## w-aluminium nitride, Zr$_\text{Al}$-Y$_\text{Al}$ associate, charge -1, spin 1, about Cs symmetry, nucleus: Al with 4 N at 1.80 to 1.92 Å, 3.23 Å from the atom with the most spin, mean of 2 alike
r2SCAN on HSE06 geometries results
remark: sensitive to the k-mesh; the isotropic part lacks core polarization
²⁷Al isotropic hyperfine coupling constant: 10.3 MHz
b(²⁷Al) = (A$_∥$ − A$_{iso}$)/2: 0.65 MHz